1. monoclinic Ce₄La₂O₁₁ (P2₁/c, monoclinic): HSE06 computed energy band gap 3.69 eV